r2SCAN+rVV10 run on MgPtNiAl(110) (F4̄3m), 12.8 Å thick finished: density of electronic states g(E) within roughly 0.2 eV on either side of the Fermi level = 0.487 states/eV per atom
PBEsol run on Fe₃O₄ (ferrosoferric oxide) (I4₁/amd), Bi atom occupying a Fe lattice site (4-fold site), 1 of 12 replaced (remark: doubtful: the cells may be in different spin or electronic states, so their differences needn't come from the stated change) finished: density of electronic states g(E) within roughly 0.4 eV on either side of the Fermi level = 0.849 states/eV per atom, spin polarization P close to the Fermi level = -57.43 %, net spin magnetic moment per cell = 31.46 μ_B, maximum local spin moment = 3.322 μ_B